Task: estimate the r²SCAN+rVV10 result for IrMo₃Te₅ in P-1, triclinic (treated as non-magnetic).
Answer: density 7.55 g/cm³, cohesive energy 4.52 eV/atom and states at Fermi level 0.258 per eV per atom

Q: What does r2SCAN give for B₁₁PSi₂ in Cm, monoclinic?
A: The density is 2.55 g/cm³, the energy above competing phases is 4 meV/atom and the cohesive energy is 5.95 eV/atom.

Q: What does r²SCAN+rVV10 give for Cu₅FTe₂ in P1, triclinic?
A: The energy of formation is -0.37 eV per atom.

Task: estimate the r2SCAN result for Nd₂PbPd in Pnma, orthorhombic (remark: 4f moments left out; the magnetic order is undecided).
Answer: net moment 0.10 μB per atom

Task: estimate the HSE06 result for Mg2Pd3F15 in P-1.
Answer: calculated band gap 2.61 eV

Q: What does HSE06 give for CK₄O₃S₂ in Amm2, orthorhombic?
A: The calculated band gap is 3.04 eV.

Q: What does r²SCAN+rVV10 give for BiSb2S5 in Ama2?
A: The energy of formation is -0.33 eV per atom.

Task: estimate the r2SCAN result for zinc blende lithium bromide(110).
Answer: surface energy 0.22 J/m²

Task: estimate the r²SCAN+rVV10 result for CoMnSe₃ in Pca2₁, orthorhombic.
Answer: energy of formation -0.47 eV per atom

Q: What does PBEsol+DMFT at 600 K with a fixed double counting give for CoNi₈Si₂ in Immm, orthorhombic (double counting: fixed, bands: pbesol, kelvin: 600)?
A: The magnetic ions' share of the states at the poorer edge of the gap by DMFT, taken as 0 if there is no gap or a wide band sets it is 0.00 %.

Task: estimate the r2SCAN result for MnO₂Sr in Cmc2₁, orthorhombic.
Answer: calculated band gap 1.73 eV

Q: What does r2SCAN give for Pb7C2 in P21/m?
A: The density is 10.48 g/cm³, the energy above competing phases is 42 meV/atom, the cohesive energy is 3.84 eV/atom and the states at Fermi level is 0.40 per eV per atom.

Q: What does r²SCAN+rVV10 give for Al₂MgTe₄ in I-4, tetragonal?
A: The bulk modulus is 32 GPa.

Task: estimate the r2SCAN result for Ni6Ga3GeAs2 in Pmn21.
Answer: net moment 0.00 μB per atom

Q: What does r2SCAN give for IrMn₃(111) in I4/mmm, tetragonal?
A: The work function is 4.26 eV.

Q: What does r2SCAN give for BaTe₆WY₂ in P6₃/m, hexagonal?
A: The calculated band gap is 0.00 eV.